| formula | space group | case | theory | remark | result |
|---|---|---|---|---|---|
| rock-salt scandium monosulfide | - | nickel on the scandium site, 1 out of 16 | r2SCAN | - | lattice parameter a 5.224 Å; average distance from the dopant site to its 6 nearest neighbors 2.433 Å; change in average atomic volume 0.371 % |
| Mn2FeGa | Fm-3m | (110) surface plane, 8.2 Å thick layer | HSE06 | - | density of states within about 0.2 eV of the Fermi energy 0.298 states/eV per atom; spin polarisation in the vicinity of the Fermi level -11.43 %; maximum site-projected spin moment 3.957 Bohr magnetons |
| ordered Mg0.625Zn0.375O | Pm | - | r2SCAN | doubtful: it includes the strain energy of another functional's geometry | energy of mixing ΔE_mix (reference states: ZnO and MgO, both in space group R3m) -6.570 meV/atom |
| ditungsten boride (W2B) | I4/mcm | zinc on the tungsten site, 1 out of 16 | HSEsol | - | density of states within about 0.4 eV of the Fermi energy 0.373 states/eV per atom |